According to DFT-HSE06, CoPt8 (I4/mmm) (+1.5% biaxial strain in the (001) plane, other dimensions held) (remark: doubtful) has an elastic strain energy of 10.72 meV/atom and an average in-plane stress (σxx + σyy)/2 (tensile > 0) of 7.424 GPa.
At the DFT (LDA) level, Ba₃SrO₄ (Pm3̄m) ([110]–[001] shear strain: +1.5%) shows an elastic strain energy of 0.528 meV/atom and a tangential stress of 0.582 GPa.
At the GFN1-xTB (tight binding) level, Al₃BP₃As (Pmm2) ((001) in-plane biaxial strain of +0.75%) shows an elastic strain energy of 0.775 meV/atom and an average in-plane stress (σxx + σyy)/2 (tensile > 0) of 0.861 GPa.
At the optB88-vdW level, Cd₂Hg₂SeS₂Te (Pm) (uniaxial strain ε = +2% along [010]) shows an elastic strain energy of 1.343 meV/atom and a uniaxial stress (+ tensile, − compressive) of 0.697 GPa.
At the optPBE-vdW level, ZrSe₅ (Cmcm) (uniaxial strain ε = -2.4% along [001]) shows an elastic strain energy of 3.459 meV/atom and a uniaxial stress (+ tensile, − compressive) of -1.663 GPa.
At the r2SCAN+D4+SOC level, Mg2CuAlSe4 (I-42m) (+1.5% biaxial strain in the (100) plane) shows an elastic strain energy of 1.998 meV/atom and an average in-plane stress (σxx + σyy)/2 (tensile > 0) of 0.893 GPa.
According to DFT-r2SCAN, Ca2Y2AgAuTe6 (Amm2) (-1% biaxial strain in the (001) plane) has an elastic strain energy of 1.417 meV/atom and an average in-plane stress (σxx + σyy)/2 (tensile > 0) of -0.775 GPa.
At the BKS (force field) level, α-cristobalite silica (P4₁2₁2) (uniaxial strain ε = +3% along [001]) shows an elastic strain energy of 1.575 meV/atom and a uniaxial stress (+ tensile, − compressive) of 1.246 GPa.